Compound & Space group & Case & Theory & Remark & RPA adsorption energy of CO [eV] \\
\hline
Zr2Mo2C3 & C2/m & (31-1) surface, sites: 2 & RPA, on RPBE's structures & - & -1.20 \\
tetragonal KRh₂As₂ & I4/mmm, no. 139 & (001) slab, sites: 2 & RPA, on RPBE's structures & - & -0.10 \\
HfTiNb2C4 & I-4m2 & (001) surface & RPA, on RPBE's structures & - & -0.63 \\
CrSi2-type NbGe₂ & - & (101̄1) slab, sites: 2 & RPA, on RPBE's structures & - & -0.78 \\
Ni3Al2Si3 & Pmmn & (001) surface & RPA, on RPBE's structures & - & -1.25 \\
orthorhombic Nb₃Ir₅ & Fmm2, no. 42 & (001) slab & RPA, on RPBE's structures & - & -1.58 \\
Ca6NiAu5 & P4/mmm & (001) surface, sites: 2 & RPA, on RPBE's structures & relaxed again to a volume 8% larger than its try's & -1.66 \\
monoclinic Cu₂ZnSiSe₂S₂ & C2, no. 5 & (100) slab, sites: 1 & RPA, on RPBE's structures & - & -0.37 \\
BeGeP2 & I-42d & (110) surface, sites: 1 & the study of adsorption in the RPA (on RPBE's orbitals and r²SCAN's structures) & - & -0.46 \\
α-MoSi₂ & I4/mmm, no. 139 & (001) slab, sites: 2 & RPA, on RPBE's structures & - & -0.02 \\
hexagonal Pt₃Cu₅ & P6₃/mmc, no. 194 & (0001) slab, sites: 2 & RPA, on RPBE's structures & - & -1.15 \\
stannite Cu2HgSiTe4 & I-42m & (001) surface, sites: 1 & the study of adsorption in the RPA (on RPBE's orbitals and r²SCAN's structures) & - & -0.36 \\
rhombohedral ZrMo₂C₂ & R3̄m, no. 166 & (0001) slab, sites: 2 & RPA, on RPBE's structures & - & -1.72 \\
trigonal Ni₃GeSi₅ & P3̄m1, no. 164 & (0001) slab & RPA, on RPBE's structures & - & 0.15 \\
hexagonal Ti₃CoNi₂Ga₃ & P6̄, no. 174 & (0001) slab, sites: 2 & RPA, on RPBE's structures & - & -2.59 \\
Ni3InPbS2 & R-3m & (0001) surface, sites: 2 & RPA, on RPBE's structures & - & -0.35 \\
Hf2Ti2RuIr3 & Amm2 & (001) surface, sites: 2 & RPA, on RPBE's structures & - & -1.69 \\